Simulation summary

Crystal & Symmetry & Case & Functional & Result \\
\hline
intermetallic WAl$_{5}$ & P6$_{3}$22, hexagonal & (10-10) surface, film thickness 8.4 Å & PET-OMat-S (machine-learned potential) & surface energy 1.99 J/m2 \\
scandium aluminum indium oxide ScAl$_{2}$InO$_{6}$ & R3, rhombohedral & - & PBEsol & elastic Debye temperature 682.0 K \\
Ag10SbPS8 & Cm & - & r²SCAN & mean distance from Sb to its 3 nearest neighbours 2.448 Å; mean distance from P to its 3 nearest neighbours 2.157 Å \\
α-AgF2 & Pbca & sheet, 1 layer & PBE+D3(BJ) & cleavage energy 0.54 J/m2 \\
indium aluminum nitride In$_{5}$AlN$_{6}$ & R3, rhombohedral & oxygen substitutional on nitrogen (ON) (site 4 of 4), with 16.7% oxygen & r²SCAN & lattice constant a 6.003 Å; lattice constant c 17.11 Å; mean distance from the doped site to its 4 nearest neighbours 2.164 Å; change in volume per atom 1.493 % \\
ordered Ta$_{0.5}$Nb$_{0.5}$P & P-6m2, hexagonal & (11-20) surface, film thickness 9.9 Å & PBEsol & surface energy 2.74 J/m2 \\
cadmium metaarsenate & P-31m, trigonal & (11-20) surface, film thickness 4.9 Å & PBEsol & surface energy 0.82 J/m2 \\
titanium rhenium germanide TiReGe & P31m, trigonal & neutral vacant germanium site (VGe) (6-fold site), 27-atom supercell & PBE & mean outward shift of the defect site's first shell of neighbours -0.177 Å; largest shift of a host atom 0.231 Å \\
WMoSSe3 & P3m1 & - & PBE+D3(BJ) & lattice constant a 3.246 Å; lattice constant c 12.61 Å \\
ordered Cd$_{0.5}$Hg$_{0.5}$Te & P3m1, trigonal & neutral vacant cadmium site (VCd), relative to the pure elements, supercell of 36 atoms & PET-OMat-S (machine-learned potential) & defect formation energy 1.98 eV \\
AuGa2 & Fm-3m & (111) surface, 7.2 Å film & PBE & work function 4.06 eV \\
L12 LaTl$_{3}$ & - & mercury substitutional on thallium (HgTl), 1 in every 24 substituted & r²SCAN & substitution energy 0.04 eV \\